Simulation summary

Within DFT-PBEsol, TaNb in P21/m, monoclinic is found to have a resistivity at 300 K of 18.4 μΩ cm. Experimentally, Nb0.5Ta0.5 (alloy, Im-3m) has a resistivity of 16.66 μΩ cm (300 K, drawn wire).
Within WC, SrSn2S3 in P-3m1 (remark: doubtful: it includes the strain energy of another functional's geometry) is found to have a formation energy of -1.01 eV/atom.
NiY2SiO6 in R-3, rhombohedral was studied in DFT (LDA), where its largest spin moment on one atom equals 1.546 μB.
Ba2NiAgAs2 in P-6m2 was studied in DFT-PBEsol, where its bulk modulus equals 60 GPa.
Within DFT-HSE06, β-cristobalite SiO2 in I-42d, tetragonal ((001)-plane biaxial strain: -0.8%) is found to have a lattice constant a of 4.995 Å, a lattice constant c of 7.357 Å, a density of 2.174 g/cm³, a mean distance to the nearest neighbour of 1.609 Å, a shortest distance from Si to its first shell of neighbours of 1.609 Å and a longest distance from Si to its first shell of neighbours of 1.609 Å. As measured, unstrained SiO2 (hexagonal) has a density of 2650 kg/m³ (298 K). As measured, unstrained SiO2 (β-cristobalite, I-42d) has a = 5.07, c = 7.17 Å.
Within DFT-HSE06, Ta2TiNi in P4mm, tetragonal (remark: doubtful: it includes the strain energy of another functional's geometry) is found to have a formation energy of -0.09 eV/atom.
MgV4AlC2 in P-6m2, hexagonal was studied in MACE-MPA-0 (machine-learned potential), where its bulk modulus equals 153 GPa.
Au3VS3Se in R3m, rhombohedral was studied in DFT-PBEsol, where its formation energy equals -0.28 eV/atom.
Within DFT-PBEsol, V2WNb2 in R-3m, rhombohedral is found to have a resistivity times mean free path, ρλ (in the basal plane) of 5.887 10⁻¹⁶ Ω m², a resistivity times mean free path, ρλ (along c) of 5.774 10⁻¹⁶ Ω m², a Poisson's ratio (Hill average) of 0.408, a longitudinal speed of sound in a polycrystal of 5.088 km/s, a transverse speed of sound in a polycrystal of 2.002 km/s and an elastic Debye temperature of 272.2 K.
La2Co5NiCu4 in Cmmm, orthorhombic was studied in DFT-PBEsol, where its theoretical band gap equals 0.00 eV.
YCuOSe in P4/nmm, tetragonal was studied in revPBE0, where its theoretical smallest direct gap equals 3.193 eV. In the lab, it shows an optical gap of 2.58 eV (polycrystal, bulk sample).
MgCd2Sc6In3 in C2/m, monoclinic was studied in DFT-PBEsol, where its volume equals 21.5 Å³/atom.
Within HISS, CsMg4PAs2 in P4/mmm, tetragonal (pressurized to 1.5 GPa) is found to have a theoretical band gap of 2.10 eV.
Within DFT-HSE06, FePb2 in I4/mcm (remark: doubtful) is found to have a shear modulus (Hill average) of 23.53 GPa, a Young's modulus (Hill average) of 61.34 GPa, an elastic constant C11 of 86.55 GPa, an elastic constant C12 of 41.08 GPa, an elastic constant C13 of 31.67 GPa and an elastic constant C33 of 87.08 GPa.
Ti3S3Se2Te in R3, rhombohedral (pressurized to 1.5 GPa) was studied in vdW-DF-C09, where its theoretical band gap equals 0.00 eV.
Ca2AgY in P4mm was studied in DFT-PBEsol, where its volume equals 30.8 Å³/atom.
Within GFN1-xTB (tight binding), Rh7Ga in Fm-3m, cubic (+2.4% strain applied along the [001] axis) is found to have a volume of 13.7 Å³/atom.
MgZn3Se4 in R3m, rhombohedral was studied in DFT-HSE06, where its volume equals 23.9 Å³/atom.
WCu4 in C2/m was studied in r2SCAN+rVV10, where its volume equals 12.6 Å³/atom.
MgZn2In2O6 in R3m, rhombohedral ((11-20)-plane biaxial strain: +1%) was studied in HISS, where its theoretical band gap equals 3.43 eV.
Within G0W0+BSE, Ca2As2O7 in C2/m, monoclinic (in the Ca2Ta2O7 lattice) is found to have a binding energy of the lowest direct exciton of 1.353 eV, an energy of the lowest bright exciton of 5.078 eV and a refractive index at 589 nm with excitons of 1.684.
MgCd3Se4 in P-43m, cubic was studied in DFT-PBEsol, where its transverse speed of sound in a polycrystal equals 1.738 km/s and its elastic Debye temperature equals 192.6 K.
HfZr3O in Pm-3m was studied in DFT-r2SCAN, where its volume equals 18.6 Å³/atom.
Ag2PtPd in P4/mmm, tetragonal was studied in DFT-r2SCAN, where its density of states within about 0.2 eV of the Fermi level equals 0.463 states/eV per atom and its mean Fermi velocity equals 7.001 10⁵ m/s.